Relaxed structures from a DFT study of Si on C's site at the Si core of the basal 30° Shockley partial in SiC (P63mc)

They can include metastable forms and reference structures, such as a clean host or a free molecule. Learned potentials proposed many of the starting structures, and made any amorphous part.

The defect in the dipole's cell (C447Si449, charge +2), relaxed in r2SCAN:
896
Lattice="19.1785 -20.1684 -0.681 18.2296 20.1684 0.7312 0 0 12.3107" pbc="T T T"
Si 26.037 -2.029 -0.026
Si 11.867 0.264 0.046
C 24.355 -2.803 0.136
Si 20.8 -2.199 0.129
C 15.394 -0.33 0.087
C 17.273 -17.955 0.189
Si 20.839 -17.333 0.195
C 20.888 -15.444 0.248
C 20.892 -5.354 0.24
Si 19.096 -4.73 0.228
C 19.043 -2.834 0.157
Si 15.486 -2.218 0.193
C 15.554 -15.43 0.282
Si 19.116 -14.808 0.259
C 19.14 -12.913 0.289
C 24.5 -12.932 0.313
Si 15.587 -12.283 0.323
Si 20.925 -12.293 0.29
C 15.592 -10.401 0.324
C 20.93 -10.4 0.301
Si 17.368 -9.771 0.301
Si 22.711 -9.772 0.323
C 17.36 -7.878 0.283
C 22.702 -7.865 0.316
Si 15.58 -7.259 0.297
Si 20.913 -7.248 0.282
C 15.56 -5.375 0.27
C 26.254 -5.365 0.33
Si 13.778 -4.755 0.311
Si 24.457 -4.713 0.264
C 13.739 -2.862 0.275
Si 10.249 -2.318 0.337
C 13.806 -12.898 0.362
C 10.257 -10.388 0.426
C 26.286 -10.414 0.383
Si 12.036 -9.77 0.374
Si 28.071 -9.787 0.45
C 12.032 -7.891 0.355
Si 10.252 -7.283 0.417
Si 26.268 -7.266 0.374
C 10.249 -5.413 0.421
C 28.065 -7.872 0.478
Si 8.479 -4.784 0.495
C 8.486 -2.907 0.535
C 31.68 -5.353 0.601
Si 29.904 -4.714 0.554
C 29.981 -2.801 0.599
Si 8.667 0.246 0.592
C 3.222 -2.845 0.667
Si 5.001 -2.222 0.651
Si 31.802 -2.184 0.681
C 5.074 -0.329 0.749
C 31.897 -0.289 0.83
Si 3.328 0.311 0.777
Si 35.431 0.325 0.834
Si 30.18 0.392 0.893
C 3.426 2.201 0.873
Si 7.051 2.783 0.938
C 8.848 2.112 0.989
C 30.214 2.271 1.012
Si 33.749 2.853 0.957
C 7.09 4.681 0.996
Si 5.304 5.332 0.964
Si 7.111 7.848 1.04
Si 28.488 2.986 1.139
Si 10.698 5.291 1.122
Si 32.024 5.387 1.065
C 10.691 7.206 1.123
C 28.49 4.833 1.162
Si 26.709 5.431 1.239
C 26.708 7.302 1.231
Si 12.474 7.845 1.205
Si 28.487 7.912 1.171
C 12.467 9.747 1.214
Si 24.926 10.403 1.227
C 24.929 12.282 1.223
C 24.998 2.264 1.32
C 12.498 4.681 1.258
C 23.182 4.758 1.322
Si 16.075 5.349 1.328
Si 21.4 5.379 1.342
C 16.053 7.245 1.284
C 21.384 7.267 1.309
Si 17.827 7.877 1.305
Si 23.152 7.902 1.284
C 17.819 9.765 1.293
C 23.15 9.778 1.266
Si 14.252 10.384 1.262
Si 19.597 10.401 1.293
C 14.257 12.288 1.283
C 19.605 12.293 1.3
Si 12.479 12.912 1.25
Si 17.831 12.914 1.309
Si 23.159 12.91 1.27
C 17.856 14.805 1.34
C 23.175 14.792 1.301
Si 16.088 15.437 1.34
Si 21.413 15.431 1.338
Si 25.058 0.376 1.435
C 14.34 2.189 1.422
C 19.706 2.217 1.428
Si 12.523 2.784 1.354
Si 17.913 2.839 1.427
Si 23.216 2.876 1.373
C 17.865 4.727 1.358
C 16.139 17.335 1.4
Si 17.932 17.964 1.417
C 23.342 -0.293 1.529
Si 19.8 0.324 1.536
C 18.006 19.859 1.494
C 18.058 -0.321 1.576
Si 14.449 0.298 1.6
C 19.933 -17.959 1.72
Si 18.173 -17.326 1.738
C 16.39 -2.846 1.731
C 21.72 -2.822 1.693
Si 27.265 -2.669 1.717
Si 18.141 -2.209 1.685
Si 23.478 -2.177 1.678
C 12.662 -0.352 1.694
C 18.216 -15.438 1.792
Si 16.451 -14.8 1.822
Si 21.794 -14.818 1.797
C 21.817 -12.919 1.827
Si 18.253 -12.289 1.833
Si 23.605 -12.303 1.85
C 18.259 -10.401 1.838
Si 20.037 -9.77 1.837
C 14.693 -7.879 1.845
C 20.028 -7.873 1.823
Si 18.244 -7.253 1.815
C 18.222 -5.365 1.779
C 23.578 -5.333 1.816
Si 16.436 -4.739 1.791
Si 21.772 -4.721 1.773
Si 12.825 -2.234 1.807
C 16.471 -12.91 1.853
Si 12.926 -12.268 1.912
C 12.927 -10.395 1.905
C 23.606 -10.405 1.868
Si 14.702 -9.768 1.865
Si 25.389 -9.782 1.914
C 25.382 -7.868 1.92
Si 12.912 -7.264 1.882
Si 23.593 -7.243 1.859
C 12.893 -5.379 1.866
Si 27.187 -4.898 1.911
Si 11.112 -4.757 1.943
Si 9.364 -9.77 1.974
C 9.362 -7.897 1.961
Si 7.589 -7.274 2.022
Si 28.987 -7.279 2.039
C 7.598 -5.4 2.045
C 11.066 -2.832 1.95
C 29.012 -5.381 2.061
Si 5.839 -4.749 2.105
Si 7.665 -2.259 2.117
Si 32.593 -4.727 2.163
C 5.877 -2.857 2.164
C 32.647 -2.822 2.234
Si 2.353 -2.209 2.216
Si 29.324 -2.042 2.226
C 7.827 -0.368 2.195
Si 34.454 -2.199 2.269
C 2.422 -0.314 2.293
Si 0.673 0.32 2.316
Si 6.027 0.285 2.277
C 34.534 -0.304 2.365
Si 32.787 0.339 2.401
Si 27.661 0.539 2.361
C 6.126 2.172 2.445
Si 4.346 2.817 2.43
C 29.358 -0.201 2.466
C 32.853 2.226 2.493
C 4.394 4.71 2.487
Si 9.78 2.723 2.619
Si 31.111 2.883 2.559
C 9.792 4.642 2.625
C 31.13 4.762 2.611
Si 8.001 5.302 2.559
C 8.008 7.215 2.585
C 27.627 2.362 2.703
Si 29.375 5.429 2.691
C 29.377 7.299 2.703
Si 9.794 7.838 2.653
C 9.789 9.745 2.681
Si 11.578 10.372 2.747
Si 25.857 2.931 2.824
C 25.83 4.795 2.798
Si 13.394 5.326 2.799
Si 24.052 5.405 2.844
C 13.376 7.228 2.761
C 24.044 7.285 2.821
Si 15.154 7.863 2.811
Si 20.492 7.888 2.846
Si 25.817 7.91 2.776
C 15.145 9.757 2.807
C 20.486 9.772 2.83
C 25.815 9.78 2.758
Si 16.927 10.393 2.829
Si 22.262 10.405 2.809
C 11.586 12.276 2.775
C 16.935 12.29 2.843
C 22.268 12.291 2.811
Si 15.158 12.911 2.832
Si 20.497 12.915 2.84
C 11.607 2.134 2.896
C 22.358 2.233 2.932
Si 15.236 2.824 2.95
C 15.191 4.713 2.867
C 20.527 4.738 2.894
Si 18.742 5.363 2.89
C 18.721 7.256 2.85
C 15.184 14.807 2.865
C 20.519 14.801 2.871
Si 18.754 15.435 2.889
C 18.799 17.33 2.947
C 26.058 -0.22 3.021
Si 22.441 0.343 3.049
C 17.037 2.206 2.975
Si 20.57 2.853 2.953
C 15.402 -0.334 3.131
C 20.702 -0.31 3.097
Si 17.144 0.312 3.088
C 19.044 -2.833 3.238
Si 20.801 -2.199 3.212
C 17.275 -17.955 3.269
Si 20.84 -17.334 3.271
C 20.888 -15.444 3.326
Si 19.117 -14.809 3.336
C 15.56 -5.375 3.345
C 20.892 -5.354 3.32
Si 19.097 -4.73 3.307
C 13.74 -2.867 3.332
C 24.41 -2.798 3.279
Si 15.486 -2.222 3.257
Si 11.79 0.254 3.295
C 15.556 -15.43 3.361
C 13.807 -12.898 3.44
C 19.14 -12.914 3.367
C 24.498 -12.93 3.391
Si 15.588 -12.283 3.399
Si 20.925 -12.293 3.368
C 15.592 -10.401 3.398
C 20.93 -10.4 3.379
Si 17.368 -9.771 3.378
Si 22.711 -9.772 3.401
C 12.032 -7.891 3.432
C 17.36 -7.879 3.359
C 22.702 -7.866 3.395
Si 15.58 -7.26 3.374
Si 20.913 -7.249 3.361
Si 13.779 -4.757 3.383
Si 24.469 -4.716 3.361
C 10.256 -10.387 3.505
C 26.286 -10.415 3.464
Si 12.037 -9.77 3.45
Si 28.072 -9.79 3.532
Si 10.252 -7.284 3.484
Si 26.274 -7.268 3.486
C 10.247 -5.415 3.491
C 26.264 -5.364 3.465
Si 26.113 -2.053 3.503
C 28.068 -7.876 3.559
Si 8.476 -4.79 3.584
Si 29.914 -4.718 3.632
C 8.474 -2.917 3.646
Si 10.227 -2.317 3.597
C 31.685 -5.357 3.68
C 3.222 -2.845 3.738
C 30.02 -2.806 3.749
Si 5.002 -2.222 3.72
Si 31.817 -2.185 3.81
C 5.084 -0.328 3.792
Si 3.332 0.311 3.834
Si 8.593 0.261 3.841
C 31.897 -0.287 3.943
Si 35.436 0.325 3.918
C 3.429 2.2 3.948
Si 30.172 0.402 4.009
Si 7.037 2.799 4.023
Si 33.752 2.854 4.038
Si 5.3 5.337 4.042
C 8.812 2.136 4.086
C 30.228 2.269 4.116
C 7.082 4.691 4.075
Si 32.026 5.386 4.145
Si 7.111 7.847 4.119
C 10.217 -0.508 4.16
Si 28.495 2.942 4.218
C 28.488 4.805 4.245
Si 10.7 5.291 4.197
C 10.691 7.206 4.201
Si 28.488 7.914 4.25
C 12.503 4.686 4.33
Si 26.713 5.426 4.317
C 26.71 7.298 4.309
Si 12.474 7.844 4.285
C 12.468 9.745 4.297
C 23.15 9.778 4.343
Si 14.252 10.383 4.341
Si 24.926 10.404 4.304
C 24.929 12.283 4.299
Si 12.482 12.91 4.329
Si 23.159 12.911 4.345
C 24.999 2.281 4.397
Si 12.535 2.794 4.425
Si 23.213 2.881 4.449
C 17.863 4.726 4.436
C 23.182 4.76 4.399
Si 16.073 5.348 4.406
Si 21.399 5.38 4.419
C 16.052 7.244 4.362
C 21.384 7.268 4.387
Si 17.827 7.876 4.382
Si 23.152 7.902 4.361
C 17.818 9.765 4.371
Si 19.597 10.4 4.37
C 14.259 12.287 4.362
C 19.605 12.292 4.378
Si 17.831 12.913 4.388
C 17.857 14.804 4.419
C 23.175 14.793 4.374
Si 16.09 15.436 4.42
Si 21.413 15.432 4.413
Si 25.098 0.411 4.525
C 14.356 2.191 4.494
C 19.702 2.217 4.506
Si 17.909 2.837 4.505
C 16.142 17.334 4.482
Si 17.934 17.964 4.497
C 23.372 -0.287 4.603
Si 19.789 0.324 4.615
C 18.009 19.859 4.576
C 12.845 -0.367 4.75
C 18.039 -0.319 4.655
Si 14.533 0.298 4.661
C 19.937 -17.961 4.798
Si 18.175 -17.327 4.817
C 16.378 -2.842 4.809
C 21.716 -2.822 4.775
Si 18.134 -2.208 4.763
Si 23.468 -2.177 4.785
C 18.218 -15.439 4.87
Si 16.452 -14.8 4.901
Si 21.791 -14.815 4.875
C 16.471 -12.909 4.931
C 21.815 -12.917 4.905
Si 18.253 -12.289 4.911
Si 23.604 -12.303 4.928
C 18.258 -10.401 4.916
C 23.605 -10.405 4.947
Si 14.707 -9.774 4.943
Si 20.036 -9.771 4.915
C 14.704 -7.892 4.923
C 20.026 -7.873 4.901
Si 18.241 -7.254 4.892
Si 23.59 -7.246 4.94
C 12.926 -5.418 4.943
C 18.218 -5.364 4.856
C 23.576 -5.342 4.897
Si 16.43 -4.737 4.869
Si 21.772 -4.724 4.853
C 27.204 -2.743 4.942
Si 12.87 -2.261 4.88
Si 12.926 -12.268 4.99
C 12.928 -10.394 4.983
Si 25.388 -9.783 4.997
C 9.365 -7.889 5.04
C 25.378 -7.874 5.01
Si 12.928 -7.284 4.959
Si 11.152 -4.837 5.017
Si 27.188 -4.69 4.99
C 11.166 -3.008 5.019
Si 9.365 -9.766 5.052
Si 7.588 -7.275 5.101
Si 28.968 -7.241 5.114
C 7.59 -5.405 5.125
C 28.976 -5.322 5.132
Si 5.83 -4.755 5.184
Si 32.598 -4.731 5.245
C 5.844 -2.87 5.243
Si 7.602 -2.252 5.199
Si 29.049 -2.153 5.235
C 32.67 -2.831 5.328
Si 2.361 -2.209 5.295
C 7.615 -0.359 5.295
Si 34.461 -2.201 5.356
C 2.442 -0.314 5.371
C 34.542 -0.305 5.448
Si 0.683 0.318 5.395
Si 5.93 0.301 5.369
C 29.182 -0.256 5.488
Si 32.8 0.34 5.479
C 6.102 2.186 5.525
Si 4.335 2.829 5.51
C 32.859 2.227 5.576
Si 31.119 2.887 5.644
C 4.388 4.717 5.565
Si 8.003 5.303 5.636
Si 9.799 2.736 5.687
C 9.797 4.649 5.702
C 31.133 4.763 5.693
C 8.009 7.215 5.663
Si 9.794 7.838 5.732
C 27.598 2.365 5.782
Si 29.377 5.428 5.763
C 13.375 7.225 5.841
C 29.377 7.298 5.778
C 9.789 9.746 5.76
C 25.816 9.782 5.835
Si 11.571 10.382 5.825
C 10.244 -0.516 5.898
Si 25.832 2.946 5.909
C 15.189 4.712 5.948
C 25.826 4.803 5.878
Si 13.392 5.322 5.881
Si 24.048 5.41 5.923
C 18.721 7.256 5.928
C 24.043 7.288 5.898
Si 15.154 7.863 5.89
Si 20.492 7.888 5.924
Si 25.817 7.912 5.853
C 15.145 9.757 5.886
C 20.486 9.772 5.908
Si 16.927 10.392 5.908
Si 22.262 10.406 5.887
C 11.571 12.296 5.852
C 16.935 12.289 5.922
C 22.27 12.293 5.889
Si 15.159 12.91 5.911
Si 20.498 12.916 5.917
C 15.187 14.804 5.944
C 20.521 14.802 5.949
Si 27.621 0.559 5.995
C 11.638 2.153 5.955
C 22.356 2.235 6.007
Si 15.231 2.823 6.03
Si 20.568 2.854 6.029
C 20.527 4.739 5.97
Si 18.741 5.364 5.967
Si 18.756 15.436 5.968
C 18.803 17.331 6.026
C 25.993 -0.275 6.094
Si 22.443 0.346 6.121
C 17.033 2.207 6.056
C 15.391 -0.33 6.241
C 20.703 -0.31 6.167
Si 11.867 0.264 6.201
Si 17.137 0.313 6.185
C 17.276 -17.955 6.348
C 19.042 -2.834 6.313
C 24.432 -2.799 6.342
Si 15.484 -2.218 6.347
Si 20.798 -2.198 6.291
Si 20.84 -17.333 6.351
C 15.556 -15.43 6.441
C 20.888 -15.443 6.404
Si 19.117 -14.808 6.414
C 19.14 -12.913 6.445
Si 20.925 -12.293 6.446
C 17.359 -7.879 6.438
Si 20.911 -7.25 6.438
C 15.559 -5.375 6.425
C 20.89 -5.356 6.396
Si 19.095 -4.731 6.383
Si 24.466 -4.709 6.435
C 13.738 -2.863 6.43
Si 26.21 -2.154 6.397
C 13.807 -12.898 6.519
C 24.501 -12.932 6.469
Si 15.588 -12.283 6.479
C 15.592 -10.401 6.479
C 20.929 -10.401 6.457
C 26.288 -10.414 6.542
Si 12.037 -9.769 6.53
Si 17.368 -9.771 6.456
Si 22.71 -9.772 6.479
C 12.032 -7.89 6.51
C 22.699 -7.867 6.473
Si 15.579 -7.26 6.452
C 26.275 -5.312 6.517
Si 13.778 -4.755 6.465
Si 10.248 -2.318 6.492
C 10.257 -10.388 6.582
Si 28.071 -9.78 6.608
C 28.066 -7.861 6.634
Si 10.252 -7.282 6.572
Si 26.28 -7.233 6.55
C 10.248 -5.413 6.576
Si 8.479 -4.784 6.651
Si 29.9 -4.707 6.704
C 8.486 -2.907 6.691
Si 8.667 0.246 6.747
C 31.674 -5.35 6.756
C 3.223 -2.845 6.822
C 29.944 -2.798 6.768
Si 5.001 -2.222 6.806
Si 31.769 -2.193 6.854
C 5.075 -0.329 6.904
Si 3.329 0.311 6.933
C 31.877 -0.294 6.992
Si 35.435 0.325 6.997
C 3.427 2.201 7.029
Si 30.156 0.367 7.057
C 8.848 2.112 7.145
Si 7.051 2.783 7.093
Si 33.753 2.854 7.118
Si 5.304 5.332 7.119
C 30.211 2.251 7.179
C 7.09 4.681 7.151
Si 32.026 5.387 7.225
Si 7.113 7.849 7.197
Si 28.497 2.977 7.3
C 28.488 4.822 7.318
Si 10.698 5.291 7.278
C 10.691 7.207 7.28
Si 28.488 7.913 7.327
C 12.498 4.681 7.414
Si 26.71 5.434 7.396
C 16.052 7.246 7.44
C 26.71 7.303 7.386
Si 12.473 7.848 7.362
Si 23.151 7.903 7.439
C 12.465 9.751 7.373
C 17.819 9.766 7.449
C 23.149 9.779 7.421
Si 14.25 10.386 7.418
Si 19.597 10.4 7.448
Si 24.926 10.404 7.382
C 14.254 12.29 7.439
C 24.929 12.282 7.378
Si 12.475 12.917 7.406
Si 23.159 12.91 7.425
C 24.991 2.266 7.471
Si 12.522 2.784 7.509
Si 23.208 2.88 7.527
C 17.864 4.727 7.513
C 23.18 4.76 7.477
Si 16.074 5.35 7.483
Si 21.398 5.38 7.498
C 21.383 7.268 7.465
Si 17.827 7.877 7.46
C 19.605 12.293 7.456
Si 17.831 12.914 7.465
C 17.857 14.804 7.497
C 23.175 14.792 7.456
Si 16.09 15.436 7.499
Si 21.413 15.431 7.493
Si 25.058 0.381 7.602
C 14.34 2.189 7.577
C 19.701 2.219 7.582
Si 17.91 2.84 7.581
C 16.146 17.332 7.565
Si 17.936 17.964 7.577
C 18.051 -0.321 7.727
C 23.343 -0.293 7.681
Si 19.791 0.325 7.688
C 18.01 19.859 7.654
C 21.719 -2.822 7.846
Si 18.134 -2.209 7.838
Si 23.482 -2.182 7.841
C 12.661 -0.352 7.849
Si 14.448 0.298 7.755
C 19.935 -17.959 7.876
Si 18.176 -17.325 7.894
C 18.218 -15.438 7.948
C 18.219 -5.366 7.933
Si 16.434 -4.739 7.946
Si 21.77 -4.723 7.928
C 16.385 -2.846 7.885
Si 16.453 -14.799 7.978
Si 21.794 -14.818 7.952
C 16.472 -12.91 8.008
C 21.818 -12.919 7.983
Si 18.253 -12.289 7.988
Si 23.606 -12.302 8.005
C 18.258 -10.401 7.994
C 23.608 -10.403 8.023
Si 14.702 -9.768 8.021
Si 20.035 -9.771 7.992
C 14.693 -7.879 8.001
C 20.025 -7.874 7.978
Si 12.912 -7.263 8.037
Si 18.242 -7.254 7.97
Si 23.59 -7.242 8.015
C 12.892 -5.378 8.021
C 23.574 -5.34 7.971
C 27.202 -2.734 7.967
Si 12.825 -2.234 7.962
Si 12.926 -12.268 8.067
C 12.926 -10.395 8.06
Si 9.364 -9.769 8.129
Si 25.391 -9.774 8.069
C 9.362 -7.897 8.116
C 25.383 -7.858 8.075
Si 11.112 -4.757 8.098
Si 27.186 -4.678 8.062
C 11.065 -2.832 8.105
Si 7.589 -7.273 8.177
Si 28.966 -7.234 8.192
C 7.598 -5.4 8.2
C 28.973 -5.318 8.21
Si 5.84 -4.749 8.261
Si 32.587 -4.725 8.319
C 5.877 -2.857 8.319
Si 7.666 -2.26 8.272
Si 29.041 -2.172 8.297
C 32.637 -2.824 8.389
Si 2.355 -2.209 8.373
Si 34.443 -2.201 8.425
C 7.827 -0.368 8.351
C 2.424 -0.314 8.45
Si 6.027 0.285 8.433
C 34.522 -0.304 8.521
Si 0.676 0.32 8.473
C 29.223 -0.282 8.569
Si 32.772 0.337 8.555
Si 27.604 0.558 8.646
C 6.126 2.172 8.6
C 32.85 2.224 8.65
Si 4.346 2.817 8.585
C 4.395 4.71 8.643
Si 31.106 2.875 8.72
Si 8.002 5.302 8.714
C 8.009 7.214 8.74
Si 9.781 2.723 8.775
C 9.792 4.642 8.781
C 31.128 4.756 8.768
Si 29.374 5.425 8.849
Si 9.793 7.842 8.809
C 9.787 9.751 8.836
C 27.604 2.365 8.855
C 13.376 7.229 8.916
C 29.376 7.297 8.857
Si 25.816 7.912 8.932
C 25.815 9.78 8.913
Si 11.57 10.386 8.902
C 11.569 12.299 8.93
Si 25.832 2.947 8.979
C 15.191 4.713 9.023
C 20.524 4.74 9.048
C 25.826 4.804 8.951
Si 13.394 5.327 8.955
Si 18.74 5.364 9.045
Si 24.047 5.41 9
C 18.72 7.257 9.006
C 24.042 7.288 8.976
Si 15.154 7.864 8.967
Si 20.491 7.889 9.001
C 15.144 9.759 8.963
C 20.486 9.772 8.985
Si 16.926 10.394 8.985
Si 22.262 10.406 8.965
C 16.933 12.291 8.999
C 22.269 12.292 8.967
Si 15.155 12.913 8.988
Si 20.497 12.915 8.995
C 15.18 14.808 9.02
C 20.519 14.801 9.027
Si 18.755 15.435 9.045
C 11.607 2.134 9.052
C 17.036 2.207 9.13
C 22.348 2.237 9.083
Si 15.236 2.824 9.105
Si 20.565 2.855 9.106
C 18.803 17.329 9.104
C 20.686 -0.31 9.241
C 26.033 -0.246 9.154
Si 17.142 0.312 9.243
Si 22.421 0.345 9.195
C 15.401 -0.334 9.286
C 17.274 -17.954 9.423
Si 20.841 -17.333 9.426
C 19.034 -2.835 9.388
C 24.431 -2.79 9.407
Si 15.485 -2.222 9.412
Si 20.787 -2.199 9.358
Si 26.213 -2.134 9.406
C 15.556 -15.429 9.515
C 20.889 -15.443 9.481
Si 19.117 -14.808 9.491
C 19.14 -12.914 9.522
C 24.499 -12.929 9.546
Si 20.925 -12.293 9.523
C 20.929 -10.401 9.534
Si 17.368 -9.771 9.533
C 17.36 -7.879 9.514
C 22.698 -7.869 9.547
Si 15.58 -7.26 9.53
Si 20.91 -7.251 9.514
C 15.56 -5.375 9.5
C 20.887 -5.357 9.471
Si 13.779 -4.757 9.538
Si 19.093 -4.731 9.46
Si 24.466 -4.703 9.506
C 13.739 -2.867 9.487
Si 11.79 0.254 9.45
C 13.808 -12.897 9.594
Si 15.588 -12.282 9.554
C 15.592 -10.401 9.554
C 26.288 -10.414 9.615
Si 12.036 -9.769 9.606
Si 22.709 -9.773 9.555
C 12.032 -7.891 9.588
Si 10.252 -7.284 9.64
Si 26.278 -7.23 9.622
C 10.247 -5.415 9.646
C 26.272 -5.31 9.588
C 10.256 -10.387 9.659
Si 28.07 -9.778 9.685
C 28.064 -7.858 9.712
Si 8.476 -4.789 9.74
C 31.67 -5.348 9.834
Si 29.893 -4.702 9.785
C 8.474 -2.917 9.802
C 29.931 -2.792 9.85
Si 10.228 -2.317 9.753
C 3.224 -2.845 9.894
Si 5.003 -2.222 9.876
Si 31.755 -2.187 9.928
C 5.085 -0.328 9.948
Si 3.333 0.311 9.99
Si 8.594 0.261 9.996
C 31.847 -0.289 10.077
Si 35.433 0.326 10.068
C 3.43 2.2 10.104
Si 30.104 0.373 10.157
C 8.813 2.136 10.241
Si 7.037 2.799 10.178
Si 33.751 2.855 10.191
C 7.082 4.691 10.23
Si 5.301 5.337 10.198
C 10.218 -0.507 10.315
C 30.203 2.25 10.258
Si 32.026 5.387 10.298
Si 7.112 7.849 10.272
Si 28.478 2.94 10.392
C 28.482 4.804 10.397
Si 10.7 5.292 10.351
C 10.691 7.208 10.355
Si 12.473 7.848 10.439
Si 28.487 7.914 10.404
C 24.983 2.293 10.533
C 12.503 4.686 10.485
Si 26.709 5.427 10.475
C 16.052 7.245 10.517
C 21.382 7.27 10.542
C 26.709 7.299 10.464
Si 17.826 7.877 10.538
Si 23.151 7.904 10.517
C 12.465 9.752 10.45
C 17.818 9.766 10.526
C 23.15 9.779 10.498
Si 14.249 10.387 10.496
Si 19.597 10.4 10.526
Si 24.926 10.405 10.46
C 14.252 12.291 10.517
C 19.605 12.293 10.533
C 24.93 12.283 10.455
Si 12.473 12.919 10.484
Si 17.83 12.914 10.542
Si 23.16 12.911 10.501
C 23.176 14.792 10.529
Si 25.055 0.423 10.63
C 14.357 2.191 10.65
Si 12.536 2.794 10.58
Si 23.205 2.887 10.599
C 17.863 4.726 10.592
C 23.176 4.765 10.554
Si 16.073 5.348 10.561
Si 21.396 5.383 10.575
C 17.856 14.804 10.574
Si 16.088 15.436 10.573
Si 21.413 15.431 10.568
C 16.141 17.333 10.633
C 23.336 -0.283 10.73
C 19.701 2.217 10.662
Si 17.909 2.838 10.661
Si 17.933 17.964 10.651
C 18.007 19.859 10.729
C 18.037 -0.32 10.81
Si 14.534 0.297 10.818
Si 19.786 0.323 10.768
C 21.697 -2.823 10.909
Si 18.132 -2.209 10.917
Si 23.443 -2.175 10.884
C 12.846 -0.367 10.906
C 19.936 -17.96 10.952
Si 18.175 -17.327 10.97
C 18.217 -15.438 11.025
Si 21.791 -14.815 11.03
Si 18.241 -7.253 11.048
C 18.218 -5.364 11.012
C 23.571 -5.345 11.04
Si 16.43 -4.737 11.025
Si 21.768 -4.723 11.001
C 16.377 -2.842 10.965
C 27.179 -2.729 10.991
Si 12.871 -2.261 11.036
Si 16.452 -14.8 11.055
C 16.471 -12.909 11.086
C 21.815 -12.917 11.061
Si 12.926 -12.267 11.144
Si 18.253 -12.288 11.066
Si 23.604 -12.304 11.084
C 12.928 -10.393 11.138
C 18.258 -10.401 11.071
C 23.605 -10.406 11.101
Si 14.707 -9.774 11.098
Si 20.036 -9.771 11.07
Si 25.388 -9.783 11.141
C 14.704 -7.892 11.078
C 20.026 -7.873 11.056
C 25.376 -7.876 11.14
Si 12.929 -7.284 11.115
Si 23.588 -7.246 11.086
C 12.926 -5.418 11.099
Si 27.173 -4.676 11.134
Si 9.365 -9.766 11.207
C 9.365 -7.889 11.195
Si 11.152 -4.837 11.173
C 11.166 -3.008 11.175
Si 7.588 -7.275 11.256
Si 28.963 -7.234 11.271
C 7.59 -5.405 11.281
C 28.967 -5.312 11.293
Si 5.83 -4.755 11.339
Si 32.591 -4.729 11.393
C 5.844 -2.87 11.399
Si 7.603 -2.252 11.354
Si 2.361 -2.209 11.449
Si 29.021 -2.14 11.378
C 32.652 -2.828 11.45
Si 34.452 -2.199 11.495
C 7.615 -0.359 11.451
C 2.441 -0.314 11.525
Si 0.682 0.318 11.548
Si 5.93 0.301 11.524
C 34.53 -0.303 11.59
Si 32.785 0.343 11.617
C 29.159 -0.254 11.664
C 6.102 2.186 11.681
C 32.852 2.228 11.722
Si 4.336 2.829 11.665
C 4.388 4.718 11.721
Si 9.799 2.736 11.842
Si 31.109 2.886 11.787
C 31.13 4.764 11.84
Si 8.003 5.303 11.791
C 8.009 7.216 11.817
C 27.59 2.369 11.938
C 9.797 4.649 11.857
Si 29.375 5.43 11.917
C 29.377 7.3 11.931
Si 9.794 7.839 11.885
C 9.788 9.748 11.912
C 25.821 4.802 12.032
Si 13.392 5.322 12.035
C 13.375 7.226 11.994
Si 15.154 7.863 12.044
Si 25.816 7.912 12.009
C 15.145 9.758 12.04
C 25.816 9.782 11.991
Si 11.57 10.385 11.98
Si 22.262 10.406 12.043
C 11.568 12.3 12.008
C 22.269 12.293 12.044
C 10.244 -0.516 12.054
C 25.898 -0.2 12.15
C 11.638 2.153 12.111
Si 25.832 2.94 12.054
C 15.189 4.712 12.104
C 20.527 4.739 12.126
Si 18.742 5.364 12.123
Si 24.047 5.41 12.077
C 18.721 7.256 12.083
C 24.042 7.288 12.053
Si 20.491 7.889 12.079
C 20.486 9.773 12.063
Si 16.927 10.393 12.062
C 16.934 12.29 12.076
Si 15.157 12.911 12.064
Si 20.498 12.916 12.072
C 15.183 14.806 12.097
C 20.52 14.803 12.104
Si 18.755 15.436 12.122
C 17.035 2.207 12.213
C 22.359 2.236 12.163
Si 15.233 2.823 12.186
Si 20.571 2.853 12.185
C 18.803 17.331 12.179
C 20.701 -0.31 12.321
Si 17.14 0.313 12.342
Si 22.441 0.344 12.266
Si 27.581 0.549 12.289
